First-principles data

FeB-type HfSi [Pnma] (averaged over orientations, single crystal with fully diffuse surfaces) was studied in RPBE + a Boltzmann size-effect model (remark: not checked against measurements; its bulk resistivity comes from a calculation that missed its lab check), where its square-wire resistivity at 295 K (5 nm wide) equals 82.3 μΩ cm, its square-wire resistivity at 295 K (10 nm wide) equals 51.3 μΩ cm, its square-wire resistivity at 295 K (20 nm wide) equals 35.5 μΩ cm and its square-wire resistivity at 295 K (50 nm wide) equals 26.0 μΩ cm.